We ran PBEsol on the (100) HfMn₄As₂ surface (space group P4₂/mnm, #136) (6.9 Å thin film) (remark: doubtful) and found that its average nearest-neighbor distance is 2.436 angstrom, its film thickness (nucleus to nucleus) is 6.547 angstrom and its smallest interatomic separation is 2.357 angstrom.

In experiments on GaP0.6As0.4 (alloy, F-43m), the smallest direct gap is 2.16 eV (polycrystal, 1e+17 carriers per cm³, 300 K, electroreflectance). We ran HSE06 on the (010) Ga₅P₃As₂ surface (space group Cm, #8) (3.9 Å thin film) and found that its calculated Eg (direct) is 2.664 eV.

When the (010) NaO₂Br surface (space group P2₁/c, #14) (11.3 Å thin film) is calculated with r2SCAN+SOC, the electron affinity is 2.17 eV.

We ran HSE06 on Co3Pd (space group I4/mmm) (remark: doubtful: it relaxed to a cell whose proportions differ from the given one's by over 8%) and found that its formation energy is -0.20 eV per atom.

When Ga on the Mn site in CdMnBr₄ (space group R3̄m, #166) (1 out of 4) is calculated with PBEsol+DMFT, the largest long-lived d-shell local moment in the paramagnetic state is 4.870 μB and the largest instantaneous d-shell magnetic moment is 4.883 μB.

We ran HISS on the (101̄0) Cd₃S₂Te surface (space group P6₃mc, #186) (7.4 Å thin film) (remark: doubtful: it includes the strain energy of another functional's geometry) and found that its surface energy per unit area is 0.27 J/m^2.

We ran HSE06 on Ca substituting for Sc (site 1 of 2) in cubic Sc2O3 (space group Ia-3) (1 in 16) and found that its substitution energy is 5.46 eV.

In the lab, SnSe2 (P-3m1) shows a band gap of 1.02 eV. When 1T-SnSe2 (space group P-3m1) is calculated with B3LYP, the calculated widest band gap in the vicinity of the Fermi level is 1.641 eV and the calculated HOMO-LUMO energy gap ΔEHL is 1.641 eV.

We ran HSE06 on the (100) Au₃Sn₄ surface (space group C2/m, #12) (11.3 Å thin film) and found that its D(E) averaged from about 0.2 eV below to about 0.2 eV above EF is 0.331 states/eV per atom.

We ran PET-MAD-S 1.6 (machine-learned potential) on RbKCl₄ (space group P1̄, #2) and found that its compression modulus is 13 GPa.

We ran rVV10 on a neutral Pt antisite on the Se site (next to 3 Pt) in SnPt₂S₂Se₄ (space group C2/m, #12) (27-atom cell, chemical potentials of the pure elements) and found that its formation energy is 1.19 eV.

When the (110) Zn₃Al surface (space group P4/mmm, #123) (11.8 Å thin film) is calculated with mBEEF (remark: doubtful: it includes the strain energy of another functional's geometry), the surface energy per unit area is 1.05 J/m^2.